## ZrSnPtS$_{6}$ (P3m1)
DD-RSH-CAM results
theoretical energy band gap: 1.38 eV

## AcCuSO$_{6}$ (P312)
r2SCAN+rVV10 results
theoretical energy band gap: 1.00 eV

## GaCl (C2/m)
rVV10 results
lattice parameter along the a axis: 9.013 angstrom
b-axis length: 4.737 angstrom
length of lattice vector c: 5.813 angstrom
D$_{calc}$: 3.193 g cm⁻³
mean nearest-neighbour distance: 2.456 angstrom
conventional-cell β: 118.2 °

## Ge$_{4}$SSe$_{2}$Te (Cmmm)
LDA results
theoretical energy band gap: 0.00 eV

## Rb$_{2}$ZrClI$_{3}$Br$_{2}$ (Cm)
B3PW91 results
remark: doubtful: the cell and its end members may not have kept one structure
mixing energy relative to Rb$_{2}$ZrClBr$_{5}$ and Rb$_{2}$ZrClI$_{5}$ in the I4mm structure: -7.304 meV atom⁻¹

## Y$_{2}$InS (R-3m), on the lattice of Sc2InS
optB88-vdW results
electronic density of states near the Fermi level (within about 0.2 eV): 0.480 states/eV per atom

## lithium tetraselenophosphate (Li$_{3}$PSe$_{4}$) (I-42m)
LDA results
theoretical energy band gap: 1.78 eV

## InAl4P5 (R3m)
GFN1-xTB (tight binding) results
lowest zone-center optical phonon frequency (negative if imaginary): 43.06 1/cm

## Hf2NiAu (P4mm)
r2SCAN results
heat of formation: -0.41 eV/atom

## Ni2B (I4/mcm), at 1.5 GPa
MS-PBEl results
theoretical energy band gap: 0.00 eV
lab value: Ni2B (I4/mcm) at ambient pressure: band gap 0 eV (metallic, no gap)

## Ta$_{2}$CN (P3m1), -2% biaxial strain in the (0001) plane
r2SCAN results
remark: without LO-TO splitting
highest-frequency Γ mode without LO–TO splitting: 698 1/cm

## SrZn$_{2}$Cl$_{5}$F (Cm)
AM05 results
remark: doubtful: it includes the strain energy of another functional's geometry
heat of formation: -1.78 eV/atom